Simulation summary

transition-state theory on HSE06-D3(BJ)//r2SCAN+rVV10 run on OH-terminated amorphous SiO2 (4.1 OH nm⁻²), Mo(CO)6 adsorbed on a full inhibitor layer of butyl(dimethylamino)dimethylsilane (bound by SiMe2(nBu)(NMe2) + H* → SiC6H15* + C2H7N; 2.1 per nm²), less one molecule per cell,, 1.45 nm² cell, gas at 10 Pa (remark: not checked against measurements; one patch of a glass that a learned potential made; the slab has a lower form; with estimated vibrations) finished: log10 of the equilibrium site occupancy (fraction of sites) by the intact molecule at 250 °C, neglecting reactions = -7.2